Computed values

## Ge-doped InAlP2 (P-4m2, 6.25% of Al sites substituted, 6.8×10²⁰ cm⁻³), long-range-ordered alloy, regularly spaced neutral dopants, constrained to the pristine r2SCAN cell, no SO coupling
TASK on r2SCAN geometries results
remark: not checked against measurements
computed mean energy of the minority-spin Ge s level in the gap (above the valence band edge): 2.30 eV
computed bottom of the minority-spin Ge s level in the gap (above the valence band edge): 2.17 eV
computed top of the minority-spin Ge s level in the gap (above the valence band edge): 2.38 eV
filling of the minority-spin Ge s level in the gap: 0.0 %
share on Ge of the minority-spin Ge s level in the gap: 30 %